First-principles data

NbSi2 in P6222, Mg migration by the interstitial mechanism | r2SCAN (remark: not checked against measurements) | migration energy along [001] 1.01 eV | Em (3D) 1.27 eV | solution energy at the highest saddle point, relative to bulk Mg 5.42 eV
vitreous Al2SiO5, reaction Si-O + HCl → Si-Cl + H-O of one molecule with one Si-O bond, at a representative 1.59 Å Si–O bond, attacked Si coordinated by 4 O, leaving O by 1 Si and 1 Al, Si–O–Al angle 143° | r2SCAN+rVV10 (remark: a learned potential made the glass; the molecule splits at another bond first) | reaction-energy zero-point correction ΔZPE (free gas and pristine glass as reference) 0.15 eV
bilayer of SnSSe (S-Sn-Se from the bottom) on SnSSe (Se-Sn-S from the bottom) sliding from AcB CbA to AcB AcB stacking, stacking written from the bottom layer up, anion sites capitalized | optB86b-vdW (remark: not checked against measurements) | a (fixed at the monolayer value) 3.751 Å
a free-standing (0001) film of 4 cation layers cut from hexagonal (P-3m1) La2O3, indexed on a 3.9 × 3.9 × 6.1 Å cell, 2×2 cell, with 1 H2O taken up on each face per 53 Å² cell | HSE06 on r2SCAN+rVV10 geometries (remark: the same calculation in r2SCAN+rVV10 missed its lab check; it may have no barrier to the lower form; only metastable) | surface energy (mean of both faces, relative to the crystal and free H2O at 0 K) 0.5 J/m2 | E_ads per H2O on the clean slab (negative if exothermic) -0.833 eV
hexagonal rhenium in P63/mmc, freestanding 0.22 nm thick membrane with (0001) surface orientation, made, 1-atomic-layer slab, [1-100] transport direction, 300 K | RPBE on rescaled r2SCAN geometries (remark: not checked against measurements; the relaxation wasn't fully converged) | ballistic Landauer conductance per width 9.30 G₀/nm | conductance per unit cross-section in the ballistic limit 3.20 ×10¹⁵ S/m² | ballistic conductance per area normalized to the bulk value 2.91 | bulk-normalized conductivity (CRTA, same τ as bulk) 4.45 | majority-spin fraction of the ballistic conductance 46 %
Si-N bond breaking by H2O (NH3-assisted, aqueous, Si3N4 cluster model Si(NH2)2(OH)-NH2), 3 additional explicit waters, etchant concentration 1 mol/L, associative mechanism, alternative to the lowest-energy path located | r2SCAN-D4/SMD//B3LYP-D4 (remark: this method missed its lab check; ωB97M-V's Si-N barriers are far below those from measured etch rates) | ΔG‡ at 25 °C (maximum rise in G from the reactants or any prior minimum) 48.7 kJ mol⁻¹
V_O near the HfSiO4/Si(001) interface, in amorphous HfSiO4, 7.1 Å from interface 1 (HfSiO4 on the top Si(001) surface), site bonded to 2 Hf and 1 Si | r2SCAN (remark: one site in one model; shallow levels aren't counted; a nearby site is lower; a lower state of another sort isn't counted; a lower structure may be missing) | stable charge state at the Si VBM 2 e | q at EF = E_CBM of Si 0.00 e
triclinic ordered GeSe0.25S0.75 in P-1, C on the Ge site, ordered alloy, 2i site coordinated by 2 S and 1 Se, mean distance 2.47 Å | r2SCAN+rVV10 with HSE06 band edges (remark: a charge may not be stable) | ZPL energy for electron capture by the +1 charge state 0.88 eV
beta-gallium oxide, Zn–Al complex (Zn_{Ga}–Al_{Ga}), charge 0, spin 1/2, on the Ga site with 4 O at a mean 1.84 Å and the Ga site with 6 O at a mean 2.00 Å, about C1 symmetry, nucleus: Al with 6 O at 1.87 to 1.99 Å, part of the defect, 1.96 Å from the atom with the most spin | HSE06 | ²⁷Al quadrupolar coupling constant 2.73 MHz | asymmetry of the EFG tensor 0.75 | spin density integrated over the atom's Voronoi cell -0.006 electrons | integrated s spin density inside the atomic PAW sphere -0.002 electrons | integrated p spin density inside the atomic PAW sphere -0.003 electrons | integrated d spin density inside the atomic PAW sphere -0.001 electrons
zinc-blende GaP in F-43m, Cd on Ga's site next to Zn on Ga's site, charge -1, spin 1/2, about Cs symmetry, nucleus: Cd with 4 P at 2.48 to 2.55 Å, part of the defect, 2.55 Å from the atom with the most spin | DD-PBE0 on HSE06 geometries | spin density integrated over the atom's Voronoi cell 0.045 electrons
extra Fe atom in organosilicate glass (SiCOH) with CH2 as a quarter of its bridges, q = 0, ensemble mean over amorphous models, lowest-energy site in each | HSE06 on r2SCAN geometries (remark: not checked against measurements; the glass is a bond-switching model) | insertion energy relative to an isolated Fe atom -1.01 eV
gaseous SiHEt, name: ethylhydridosilicon | G0W0@ωB97X-D3(BJ)//ωB97X-D3(BJ) | binding energy of occupied level 1, counted from the highest, with levels of like energy grouped 8.6 eV | binding energy of occupied level 2, counted from the highest, with levels of like energy grouped 10.8 eV | binding energy of occupied level 3, counted from the highest, with levels of like energy grouped 13.3 eV | binding energy of occupied level 4, counted from the highest, with levels of like energy grouped 13.8 eV | binding energy of occupied level 5, counted from the highest, with levels of like energy grouped 16.1 eV | binding energy of occupied level 6, counted from the highest, with levels of like energy grouped 17.1 eV
an extra H atom in amorphous Ti42C17N41, in one cell, at the most stable site, with nearby atoms C 1.10, C 2.15, Ti 2.34 Å away | r2SCAN (remark: a learned potential made the glass) | vibrational frequency ν_min of H (lowest of 3 modes, fixed host) 667 cm-1 | ν2 of H (fixed host, ν1 ≤ ν2 ≤ ν3) 1258 cm-1 | highest of the three local vibrational mode (LVM) frequencies of H in the frozen host 2839 cm-1
Ni in Fm-3m, free-standing 1.1 nm thick (110) film, 9 atomic layers, 300 K, current along [1-10] | PBEsol (remark: not checked against measurements) | conductance per unit width in the ballistic limit (Fermi energy shifted by -0.2 eV) 19.8 G₀/nm | conductance per unit width in the ballistic limit (Fermi energy shifted by -0.1 eV) 20.3 G₀/nm | conductance per unit width in the ballistic limit (Fermi energy shifted by +0.1 eV) 24.2 G₀/nm | conductance per unit width in the ballistic limit (Fermi energy shifted by +0.2 eV) 22.5 G₀/nm
amorphous-phase InGaZnO4, O atom (bonded to 2 Ga and 1 Zn; to 1 In, 2 Ga and 1 Zn without the defect; 3.20 Å from the defect) at interstitial H (charge +1; as a hydroxyl; nearest metals Ga at 2.6 Å, In at 2.7 Å, In at 2.7 Å, Ga at 3.0 Å and Zn at 3.4 Å) | r2SCAN (remark: not checked against measurements; a learned potential made the glass; includes a lasting rearrangement of the glass; without the cell's charged background, about 0.2 eV higher per unit of positive charge; with the core hole its sign may differ) | O 1s XPS binding energy shift (initial-state approximation) referenced to the mean of all O sites in the defect-free film 0.23 eV | O 1s binding energy shift in the initial-state approximation, relative to the same atom without the defect -0.59 eV
substitutional Mg at the Si site 1.9 Å below the Co/Si-terminated CoSi2(110) surface | BEEF-vdW on rescaled rev-vdW-DF2 geometries (remark: the same calculation in rev-vdW-DF2 missed its lab check on pure metals) | reaction energy ΔE for host + Mg(s) → Mg-substituted host + Si(s) 1.28 eV | energy change on moving the impurity to this site from an equivalent site 3.8 Å below the surface 0.13 eV
rutile tin dioxide, Al–Al complex (Al_{Sn}–Al_{Sn}), energetically preferred configuration in each charge state | DD-r2SCAN (remark: the supercell may bias an open shell's anisotropy; not checked against measurements) | lowest principal value of the force dipole tensor at defect charge q = -1, Fermi level at the top of the valence band (positive when it dilates the crystal) -27.5 eV | intermediate principal value of the force dipole tensor (elastic dipole, positive for dilation of the crystal) in the -1 charge state, EF at the valence band top -22.7 eV | highest principal component of the elastic dipole tensor, P_max (charge state -1, Fermi level at the valence band maximum, positive for expansion of the host) -11.9 eV
amorphous oxide of Ga and Zn in the atomic ratio 5:1, Ga atom (bonded to 5 O at 1.86 to 2.02 Å), defect-free, melt-quenched sample 7 | LAK on r2SCAN geometries (remark: such values missed their lab check; a learned potential made the glass) | nuclear quadrupole coupling constant C_Q of ⁷¹Ga 9.4 MHz
Co(acac)2 adsorbed on Co/Si-terminated CoSi(100) precovered with 14.1 Si per nm², 1.56 nm² cell, acac: acetylacetonate | r2SCAN+rVV10//rev-vdW-DF2 (remark: the same calculation in rev-vdW-DF2 missed its lab check on clean surfaces; the surface itself rearranges; an adsorbed state may be short-lived; the slab's lower magnetic state isn't used; may be bound too weakly, as this method favours another spin) | adsorption energy E_ads (negative = bound) -2.07 eV | change in adsorbate binding energy from the clean surface (positive = weakened, negative = strengthened) 0.74 eV
a single H adatom on Mg(0001) | r2SCAN+rVV10 (remark: not checked against measurements) | Ead, free-atom reference (negative for exothermic adsorption) -2.466 eV
Ge(100)-(2×1) surface with every surface dimer terminated by one I per atom, etch step (*Ge)2(*GeI)GeI + I(g) → (*Ge)2GeI2 + *GeI• (I• breaking the Ge-Ge dimer bond), 1.28 nm² slab cell | HSE06-D3(BJ)//r2SCAN+rVV10 with a ωB97M-V cluster correction (remark: not checked against measurements; a ligand bridges two atoms, which the equation doesn't show; other bonds change too; the product isn't quite the equation's; without the halogen atom's spin-orbit coupling) | ΔE_rxn (separated reactants → product) 0.12 eV
zincblende aluminum phosphide in F-43m, Ir on the Al site | DD-RSH-CAM | shortest Ir–P separation, defect charge +2 2.27 Å | Ir displacement from the ideal lattice site, charge state +2 0.05 Å | shortest Ir–P separation, defect charge +1 2.28 Å | Ir displacement from the ideal lattice site, charge state +1 0.06 Å | shortest Ir–P separation, defect charge 0 2.29 Å | Ir displacement from the ideal lattice site, charge state 0 0.21 Å
amorphous In-Ga-Zn oxide (In:Ga:Zn = 1:1:2), In atom (neighbours O at 2.05, 2.09, 2.13, 2.16 and 2.18 Å; nearest metal Zn at 2.94 Å; 4.96 Å from the defect) at an O vacancy with one H 3.4 Å away (charge 0; as H on metal; the missing O was bonded to 2 Ga and 1 Zn; the metals nearest to the vacant site are Ga at 1.3 Å, Ga at 2.0 Å, Zn at 2.6 Å, Zn at 3.1 Å and Zn at 3.4 Å) | LAK on r2SCAN geometries (remark: a learned potential made the glass; this form is never the stable one in HSE06) | local s spin magnetization inside the PAW sphere 0.003 electrons | p component of the local spin magnetization in the PAW sphere 0.002 electrons | d contribution to the atomic spin moment inside the PAW sphere 0.001 electrons
AlP (F-43m) with S replacing 3.12% of the P atoms (7.6×10²⁰ cm⁻³), periodically repeated neutral dopants, lattice constants fixed at the undoped r2SCAN values, no SOC | LAK on r2SCAN geometries (remark: not checked against measurements) | number of free electrons per dopant atom 1
wurtzite beryllium oxide, Ar interstitial | DD-RSH-CAM (remark: the carriers may be the host's own; a lower state may be missing; a charge may not be stable; the host's gap may be too wide; the guest may have taken a host atom's site; this method missed its lab check) | transition level (+3/+4) above Ev 0.49 eV | transition level (+3/+4) below Ec 11.18 eV | triple donor level (+2/+3) above Ev 0.97 eV | triple donor level (+2/+3) below Ec 10.69 eV
diamond cubic silicon, Zn–Al complex (Zn_{Si}–Al_{Si}), total spin moment of 1 μB in the 0 charge state and 0 μB in the -1 charge state | HISS | ΔQ in the one-dimensional configuration coordinate diagram (0/-1) 1.30 amu^½ Å | peak atomic displacement for the 0/-1 charge-state pair 0.08 Å
OH-terminated α-cristobalite SiO2(101) with 4.9 single Si-OH groups per nm², band of the bend of OH bonded to Si (the higher in wavenumber of 2 such; one mode per cell) at the reacting site before the step Ta-O-H* + HfCl4 → Ta-O-HfCl3* + HCl (earlier: TaCl5 binds at O-H and loses Cl as HCl, then H2O replaces the grafted group's Cl with OH, releasing HCl (four times)), 1.6 nm² per periodic cell | PBEsol (remark: such values missed their lab check in r2SCAN+rVV10) | vibrational frequency in the harmonic approximation 1142 cm-1
cubic Mo3Al in Pm-3n, C_{i} migration, CH4 and H2 partial pressures of 1 bar each, dilute-solution approximation, compound formation neglected | r2SCAN+rVV10 + harmonic transition-state theory on rescaled r2SCAN geometries and vibrations (remark: not checked against measurements) | log10 permeability in atoms/(m·s) at 100 °C -27.0 | log10 permeability in atoms/(m·s) at 400 °C -2.5 | log10 permeability in atoms/(m·s) at 800 °C 9.1
Pd at the Σ17 (410)[001] symmetric tilt grain boundary in fcc Cu, one solute atom per 0.79 nm² | RPBE (remark: the same calculation in r2SCAN missed its lab check) | min E_seg vs. substitutional solute in bulk Cu (E_seg < 0: segregation favored) -0.37 eV
amorphous oxide of In and Zn in the atomic ratio 2:1, O atom (bonded to 4 In; 3.27 Å from the defect) at an O vacancy (charge 0; the missing O was bonded to 4 In; nearest metals In at 2.0 Å, In at 2.0 Å, In at 2.5 Å, In at 2.6 Å and In at 3.3 Å) | r2SCAN (remark: such values missed their lab check; a learned potential made the glass; it may ionize in a larger cell; includes a lasting rearrangement of the glass) | ¹⁷O quadrupole coupling constant (C_Q) 2.24 MHz | asymmetry ηQ of the quadrupole coupling tensor 0.54
gaseous GeMe(NMe2), name: (dimethylamido)(methyl)germanium | G0W0@ωB97X-D3(BJ)//ωB97X-D3(BJ) | binding energy of occupied level 1, counted from the highest, with levels of like energy grouped 8.4 eV | binding energy of occupied level 2, counted from the highest, with levels of like energy grouped 8.9 eV | binding energy of occupied level 3, counted from the highest, with levels of like energy grouped 11.3 eV | binding energy of occupied level 4, counted from the highest, with levels of like energy grouped 13.1 eV | binding energy of occupied level 5, counted from the highest, with levels of like energy grouped 13.8 eV | binding energy of occupied level 6, counted from the highest, with levels of like energy grouped 14.6 eV
gaseous GeCp(OH), name: (cyclopentadienyl)(hydroxo)germanium | G0W0@ωB97X-D3(BJ)//ωB97X-D3(BJ) | binding energy of occupied level 1, counted from the highest, with levels of like energy grouped 8.9 eV | binding energy of occupied level 2, counted from the highest, with levels of like energy grouped 8.9 eV | binding energy of occupied level 3, counted from the highest, with levels of like energy grouped 9.5 eV | binding energy of occupied level 4, counted from the highest, with levels of like energy grouped 11.6 eV | binding energy of occupied level 5, counted from the highest, with levels of like energy grouped 13.0 eV | binding energy of occupied level 6, counted from the highest, with levels of like energy grouped 13.1 eV